cubic Ti2WNi (Fm-3m) by MACE-MPA-0 (machine-learned potential) => softest optical mode frequency at q = 0 (negative if unstable) 175.6 1/cm
cubic SnTaF6 (Fm-3m) by r2SCAN => E_f -2.80 eV atom⁻¹
trigonal BaTiNb2O8 (P-3m1), +3% [11-20] uniaxial strain by optB88-vdW+U => theoretical E_gap 3.20 eV
YGaF6 (Fm-3m) by HSE06 (remark: doubtful) => hole eff. mass (directional harmonic avg.) 3.805 mₑ
tetragonal Ru4PtAl5 (P4/mmm) by HSE06 => DOS near EF (about ±0.2 eV) 0.410 states/eV per atom, shear modulus (VRH average) 108.7 GPa, modulus of elasticity (Hill average) 280.0 GPa, elastic stiffness coefficient c11 333.0 GPa, elastic stiffness coefficient c12 185.1 GPa, elastic stiffness coefficient c13 139.7 GPa
rhombohedral carbon (C) (R-3m), +2.4% shear, axes [1-100] and [0001] by r2SCAN+rVV10 (remark: doubtful: the k-mesh, or the interpolation on it, may be too coarse; without LO-TO splitting) => highest optical phonon frequency at Γ 1613 1/cm; vs observed: unstrained C (diamond, Fd-3m): highest zone-centre phonon 1331 cm⁻¹ (Raman)
In5As4Sb (I-4m2) by r2SCAN+D3(BJ)-ATM => volume per atom 29.4 Å^3/atom
GeHfN2O (Cm) by PBEsol => theoretical direct band gap 2.223 eV
trigonal BaInP (P3m1) by BLYP+D3 => softest optical mode frequency at q = 0 (negative if unstable) 84.87 1/cm
tetragonal BeCdZn2S4 (I-42m) by HSE06 => theoretical direct band gap 3.449 eV
tetragonal Nb4Si3GeS4 (I-42m) by HSE06+D3(BJ) => DOS near EF (about ±0.4 eV) 0.334 states/eV per atom
cubic Au3NbTe4 (P-43m), (110) in-plane biaxial strain of -3% by TM => theoretical E_gap 0.84 eV
orthorhombic nickel monoboride (NiB) (Pnma) by HSE06 => softest optical mode frequency at q = 0 (negative if unstable) 172.7 1/cm
tetragonal MnFe2Co3 (P4/mmm), (110) in-plane biaxial strain of +2.4% by r2SCAN+rVV10 => magnetization M 2.34 μ_B/atom
Zn2ScGa3O8 (R-3m) by LDA => E_f -2.33 eV atom⁻¹
tetragonal CaTi2Pt2 (I4/mmm), constrained to the CaZr2Pt2 lattice by r2SCAN => DOS near EF (about ±0.2 eV) 0.646 states/eV per atom